DFT results

[r2SCAN] Ba2Sr6Pd intermetallic in Fm-3m: μ_0M = 0.017 T, electron spin polarisation at ε_F = -10 %